Simulation summary

formula; space group; system; theory; calculated band gap [eV]
Cd3Y; Fm-3m; -; DFT-PBEsol; 0.0
Fe3AlSiGe; P4/mmm; 1 + 1 superlattice; DFT-HSE06; 0.0